Computed values

r2SCAN+rVV10 predicts that the reaction La-O + H2O → La-OH + H-O of one molecule with one La-O bond in non-crystalline La2Si2O7 (attack on the La of an LaO6 unit at one 2.16 Å bond chosen for a low saddle point, leaving O shared by 3 La at 127° and 138° to that bond) (remark: a learned potential made the glass; the attacked bond doesn't fully break) has a calculated zone-centre energy gap of the cell at the product geometry of 4.75 eV.
r2SCAN-D4/SMD//B3LYP-D4 gives the hydrolytic cleavage of the Si-C bond in aqueous Si(OSiH3)2(OH)-CH3 (a cluster representing a low-k OSG dielectric) (neat H₂O, associative path, 3 added explicit H₂O) (remark: this method missed its lab check; the change with temperature is unreliable) a log10 of the reaction rate per bond in 1/s from the Eyring equation for pure water at 80 °C of -16.0 and a log10 of the reaction rate per bond in 1/s from the Eyring equation for pure water at 160 °C of -12.5.
r2SCAN-D4//ωB97X-D3(BJ) gives the gas-phase ion-pair formation e⁻ + Te(SiMe3)F → TeF⁻ + SiMe3⁺ + e⁻ (remark: not checked against measurements) a thermochemical onset at 0 K of 6.94 eV.
r2SCAN+rVV10 gives the etch step HF(g) → F (on 2 Hf) + H (on 1 O) (HF splitting its H-F bond, starting over Hf and O) on clean (001) facet of m-HfO2 (periodic surface cell, 1.06 nm² in area) (remark: the surface is metastable, as it has a lower form) a ΔE_ZPE for the reaction, from isolated reactants to product of 0.10 eV.
G₀W₀@r2SCAN + r2SCAN relaxation energies predicts that vanadium at the Zr position in baddeleyite (ZrO2) (remark: less sure for a partly filled d or f shell; the host's gap may be too narrow; not converged with the cell's size; not checked against measurements) has a (+/0) donor level above the valence band of 2.01 eV.
LDA on PBEsol geometries gives randomly placed Al atoms on Nb sites in Al3Nb (space group I4/mmm, No. 139) (D0_22 phase, defects on 48% of Nb sites, or 12.0 per 100 total sites) (remark: a cell changed shape, which a film might not allow) a Fermi-level DOS per atom of 0.37 states/(eV atom).
ωB97M(2)//PBE0-D3(BJ) predicts that the gas-phase reaction SnMe2(OH)2 → SnMe(OH)2 + Me has an enthalpy of bond dissociation at 298 K of 290.8 kJ/mol.
ωB97M-V//ωB97X-D3(BJ) gives the unimolecular gas-phase decomposition of the rearranged PbOCl monocation to PbO + Cl⁺ (remark: not checked against measurements; unsure, as CCSD(T) disagrees) a reaction energy for dissociation at 0 K of 6.71 eV.